{"formula": "Zr3RhPd2Al3 intermetallic", "sg": "P-62m", "xc": "PBEsol", "calculated electronic band gap [eV]": 0.00}
{"formula": "lead manganese chloride (PbMn2Cl6)", "sg": "P-31m", "case": "(11-20) facet, 9.7 Å film", "xc": "HSE06", "calculated electronic band gap [eV]": 4.13}
{"formula": "Mg3La2Pd2 intermetallic", "sg": "C2/m", "case": "(100) facet, 4.8 Å film", "xc": "PBEsol", "calculated electronic band gap [eV]": 0.00}
{"formula": "Ti6N2O(10-10) slab", "sg": "P-31m", "case": "17.8 Å film", "xc": "WC", "calculated electronic band gap [eV]": 0.00}